DFT results

Calculations on the vacancy-zinc pair (VO–ZnIn) in bixbyite diindium trioxide (charge +1, on the In site with 6 O at 2.13 to 2.23 Å, atom: Zn with 5 O at 2.01 to 2.17 Å, part of the defect) with PBEsol ΔSCF on r2SCAN geometries (remark: such values missed their lab check, which had only other elements) yield a Zn 2p XPS chemical shift vs. Zn on the In site (q = -1) of 0.96 eV.
With r2SCAN with a full core hole, we obtain for the mean spectrum of 8 random O atoms in amorphous oxide with a metal composition of In:Ga:Zn = 5:1:3 (no defects, quench #2, broadening = 1 eV, energy calibrated to expt. ZnO peak) (remark: not checked against measurements; a learned potential made the glass) an O K-edge XANES peak height (absolute cross section, peak 1 of 2) of 0.85 Mb and a cross section at the 2nd of 2 maxima in the O K-edge NEXAFS of 0.86 Mb.
Calculations on gaseous HfMe4 (name: tetramethylhafnium) with ωB97M-V//ωB97X-D3(BJ) (remark: not checked against measurements) yield an IE_v of 9.54 eV and an adiabatic IE of 8.79 eV.
Calculations on inward diffusion of O at the Si-terminated C54-TiSi2(111) surface (axes a < b < c, the most weakly bound atom of an adsorbed layer of 4.4 O atoms/nm² (3 per cell), with the others left on the surface, from its most stable site on the surface to that up to 2.15 Å deep) with r2SCAN+rVV10 on rescaled rev-vdW-DF2 geometries (remark: not checked against measurements; the clean surface is partly reconstructed) yield an overall ΔE‡ (no ZPE correction) of 1.58 eV.
Calculations on a substitutional lead impurity at the gallium site (PbGa) in zinc-blende gallium monoarsenide (space group #216) with r2SCAN yield an unpaired-electron count n_unp at a net charge of +1 of 0.0, an unpaired-electron count n_unp at a net charge of 0 of 1 and a m_loc(Pb), q = 0, PAW-sphere projection of 0.10 μ_B.
Calculations on the reaction Ru(tmm)(CO)3 → C7H5O3Ru* + H* (by C-H scission; Ru(tmm)(CO)3 = tricarbonyl(trimethylenemethane)ruthenium) at a full inhibitor layer of ethanethiol (bound by EtSH → C2H5S* + ½ H2; 6.3 per nm²) on clean Ru(0001) (surface cell area 1.57 nm²) with r2SCAN+rVV10 (remark: the inhibitors move aside, over an unknown barrier) yield a reacting C–H bond distance at the saddle point of 1.62 Å, a reacting H–Ru bond distance at the saddle point of 1.65 Å and a reacting C–Ru bond distance at the saddle point of 2.17 Å.
With r2SCAN + T-matrix and Boltzmann transport, we obtain for a substitutional lanthanum impurity at the boron site (LaB) in cubic boron nitride (charge state 0, 1×10²⁰ defects per cm³) (remark: this method missed its lab check) an average rate of phonon scattering by defects at 3 THz of 10 ns⁻¹, an average rate of phonon scattering by defects at 4 THz of 260 ns⁻¹, an average rate of phonon scattering by defects at 6 THz of 140 ns⁻¹, an average rate of phonon scattering by defects at 8 THz of 74 ns⁻¹, an average rate of phonon scattering by defects at 12 THz of 100 ns⁻¹ and an average rate of phonon scattering by defects at 16 THz of 140 ns⁻¹.
With r2SCAN+rVV10, we obtain for a 180° domain wall on the (100) plane of Pca2_1 Hf0.5Zr0.5O2 (with the tetragonal pattern kept and the polar layers shifted by half a cell, cations ordered in planes that alternate along c, at -1% biaxial strain across the polar axis) an average hafnium bond length within a domain of 2.135 Å, an average zirconium bond length within a domain of 2.150 Å, an average hafnium bond length at the domain wall of 2.143 Å, an average zirconium bond length at the domain wall of 2.159 Å, a mean hafnium bond length at the transition state of the moving domain wall of 2.157 Å and a mean zirconium bond length at the transition state of the moving domain wall of 2.154 Å.
Calculations on the fluorine-fluorine pair (F_i–F_i) in diamond cubic elemental silicon (space group #227) (charge 0, C2h symmetry, local vibrational mode: the 2nd highest of 2 found about its light atoms, shared by the defect's F and F) with RPBE at r2SCAN's lattice (remark: further local modes may be missing) yield a harmonic vibrational frequency (64-site supercell, single k-point) of 530 cm-1.
Calculations on an O vacancy in amorphous In-Zn oxide (In:Zn = 1:3) (153-atom sample no. 6) with DD-PBE0 + transition-state theory with r2SCAN prefactors (remark: a learned potential made the glass; not checked against measurements; corrected for the glass's own relaxation) yield a log10 D (cm²/s) at 100 °C, q = +2 of -19.3, a log10 D (cm²/s) at 200 °C, q = +2 of -15.1, a log10 D (cm²/s) at 300 °C, q = +2 of -12.5 and a log10 D (cm²/s) at 400 °C, q = +2 of -10.8.
With PBEsol + Landauer transport, we obtain for the fcc Cu Σ3(111)[1-10] symmetric tilt GB (coherent twin) with Ti solute (on Cu sites, solute coverage 3.01 atoms/nm²) (remark: the same calculation in r2SCAN missed its lab check on pure metals' clean boundaries; the solute hardly binds there; the solute's site lies off the boundary plane; may not be converged) a Δγ_GB (specific resistance change from the clean GB) of 0.502 fΩ m², a resistance-area product of 0.529 fΩ m², a mean electron reflection probability of 37.1 % and a Landauer conductance per unit area of 0.7015 ×10¹⁵ S/m².
Calculations on polar o-ZrO2 with 6.25% of the cations replaced by Al and 1.56% of the O sites left vacant as compensation (σ = 0, one Zr30Al2O63 SQS supercell, coherent polarization reversal with polar/spacer layer exchange) with PBEsol (remark: not checked against measurements) yield a polarization switching barrier of 27.7 meV per formula unit, an end-point energy difference of the switching path (final minus initial) at fixed dopant arrangement of 23.4 meV per formula unit and a P_s = ΔP/2 along the c axis of 41.0 μC/cm².
Calculations on a free-standing (001) film of 6 cation layers cut from polar orthorhombic (Pca21) Hf0.5Zr0.5O2 (polar axis c, Hf and Zr in alternate planes, at -3% biaxial strain, with 1 × (OH⁻ added on the positive face and H⁺ added on the negative face) per 25 Å² cell) with one-shot HSE06 on r2SCAN+rVV10 orbitals and geometries (remark: not checked against measurements) yield a surface energy (mean of both faces, relative to the equally strained crystal and free H2O at 0 K) of 1.2 J/m², an energy relative to the bulk monoclinic (P21/c) phase without strain and free H2O at 0 K of 476.4 meV per cation and an excess energy of the equally strained parent bulk over the zero-strain bulk monoclinic polymorph (P21/c) of 160.8 meV per cation.
With r2SCAN+rVV10, we obtain for the reaction Si-H + HF → Si-F + H2 of one molecule with one Si-H bond in hydrogenated amorphous silicon, with 10% H (modelled as H12Si108) (at one 1.49 Å bond picked as typical, with the attacked Si bonded to 2 H and 2 Si, and the leaving H to 1 Si) (remark: barely checked against measurements; a learned potential made the glass; some cells of the glass have a lower form; probably about 0.2 eV too low, to judge by coupled cluster on molecules) a transition-state energy relative to the gas-phase molecule and pristine glass of 1.25 eV.
With transition-state theory on rev-vdW-DF2//r2SCAN+rVV10, we obtain for methoxo(methyl)bis(methylcyclopentadienyl)hafnium adsorbed on a full inhibitor layer of trimethoxy(propyl)silane (bound by Si(nPr)(OMe)3 + H* → SiC5H13O2* + CH4O; 2.5 per nm²), less one molecule per cell, on a-HfO2 (6.7 OH/nm²) (surface cell area 1.19 nm²) (remark: not checked against measurements; one patch of a glass that a learned potential made; with estimated vibrations) an Arrhenius activation energy of molecular desorption at 250 °C of 0.86 eV, a log10 of the rate constant for non-dissociative desorption in s⁻¹ at 150 °C of 8.5, a log10 of the rate constant for non-dissociative desorption in s⁻¹ at 250 °C of 10.5 and a log10 of the rate constant for non-dissociative desorption in s⁻¹ at 350 °C of 11.8.
With transition-state theory on HSE06-D3(BJ)//r2SCAN+rVV10, we obtain for the reaction [C6H4N3]* + HfCp(NMe2)3 → NMe2* + [C6H4N3]Hf(C5H5)(NMe2)2 (HfCp(NMe2)3 = (cyclopentadienyl)tris(dimethylamido)hafnium) at a full inhibitor layer of benzotriazole (bound by benzotriazole + OH* → C6H4N3* + H2O; 2.1 per nm²), less one molecule per cell, on a-SiO2 (4.1 OH/nm²) (cell footprint 1.45 nm², gas pressure set to 10 Pa) (remark: not checked against measurements; an unconfirmed saddle; one patch of a glass that a learned potential made; the reference layer relaxed to a lower form; the slab has a lower form; with estimated vibrations) a base-10 logarithm of the per-site net rate in s⁻¹ at 150 °C, assuming no competing reactions of -5.4, a base-10 logarithm of the per-site net rate in s⁻¹ at 250 °C, assuming no competing reactions of -5.3 and a base-10 logarithm of the per-site net rate in s⁻¹ at 350 °C, assuming no competing reactions of -5.3.
Calculations on a pair of neutral N and Zr atoms in vacuum (lowest electronic state found, relative to the separated-atom limit) with scalar-relativistic r2SCAN (remark: not checked against measurements) yield a two-body interaction energy at 0.45 Å separation of 803.2 eV, a two-body interaction energy at 0.5 Å separation of 597.0 eV, a two-body interaction energy at 0.6 Å separation of 345.3 eV and a two-body interaction energy at 0.7 Å separation of 201.1 eV.
With r2SCAN, we obtain for an In atom (bonded to 5 O; to 6 O without the defect; 3.39 Å from the defect) at an O vacancy (charge 0; the missing O was bonded to 3 In and 1 Ga; nearest metals In at 1.8 Å, Ga at 1.9 Å, In at 2.6 Å, In at 3.4 Å and In at 3.6 Å) in amorphous oxide with a metal composition of In:Ga:Zn = 2:1:1 (remark: such values missed their lab check, which had only other elements; a learned potential made the glass) a C_Q(¹¹⁵In) of -307 MHz and a quadrupolar asymmetry parameter η_Q of 0.66.
With ωB97X-D3(BJ), we obtain for the association complex formed by WO2Cl2 and Zn(C2H5)2 in the gas phase before they exchange ligands to yield WO2(C2H5)Cl and Zn(C2H5)Cl (S = 0) an interatomic distance R(W-Cl) for the bond cleaved during the reaction of 2.24 Å, a MBO(W–Cl) for the bond broken during the reaction of 1.13, an interatomic distance R(Zn-C) for the bond cleaved during the reaction of 1.97 Å, a MBO(Zn–C) for the bond broken during the reaction of 0.95, a W-C internuclear distance for the bond formed in going from reactants to products of 3.71 Å and a Mayer bond order for the tungsten–carbon bond established in the course of the reaction of 0.03.
With ωB97M-V//ωB97X-D3(BJ), we obtain for the product complex of the gas-phase protolysis RhCp(CO)2 + HI → RhI(CO)2 + CpH (S = 0) (remark: not checked against measurements) a H − H(separated reactants) at 298 K of -47.7 kJ/mol.
With ωB97M-V//ωB97X-D3(BJ), we obtain for an intermediate of the gas-phase silylation Rh(cod)Cp + SiH4 → Rh(SiH3)(cod) + CpH (singlet, whose only reacting bonds are the old Rh-C and the new Rh-Si; cod: 1,5-cyclooctadiene) (remark: not checked against measurements) a H − H(separated reactants) at 298 K of 80.0 kJ/mol.
Calculations on the Ge-Ge bond-breaking step in germanium etching by aqueous F⁻ (cluster model GeH2(GeH3)-GeH3) (3 additional explicit water molecules, 1 M etchant, direct pathway without adduct formation) with ωB97M-V/SMD//B3LYP-D4 (remark: this method missed its lab check; the change with temperature is unreliable; ωB97M-V's barriers for Ge and SiGe are far above those from measured etch rates) yield a Δ‡G at 80 °C (greatest increase from the reactants or any preceding local minimum) of 168.9 kJ/mol and a log10 of the per-bond transition state theory rate in s⁻¹ at 80 °C in 1 M etchant of -12.1.
Calculations on an In atom (bonded to 6 O; to 5 O without the defect; 2.76 Å from the defect) at interstitial H (charge -1; as a hydroxyl; nearest metals Ga at 2.4 Å, In at 2.6 Å, In at 2.7 Å, In at 2.8 Å and In at 3.2 Å) in amorphous oxide with a metal composition of In:Ga:Zn = 4:1:1 with r2SCAN (remark: such values missed their lab check, which had only other elements; a learned potential made the glass; metals trap two of the electrons, and in HSE06 such forms are almost never as stable as charge +1; includes a lasting rearrangement of the glass) yield a C_Q(¹¹⁵In) of -290 MHz and a quadrupolar asymmetry parameter η_Q of 0.66.
Calculations on H interstitial in amorphous In-Ga-Zn-O (In:Ga:Zn = 2:3:1) (q = +1, H attached to an O that binds Ga at 2.02 Å, Ga at 2.06 Å and Zn at 2.06 Å, with the second-nearest O 1.95 Å from H) with r2SCAN (remark: a learned potential made the glass; this method's wavenumbers just missed their lab check) yield an ω(O-H), harmonic stretch of 3387 cm-1, a d_O-H of 0.985 Å and a Bader charge of H of 0.63 e.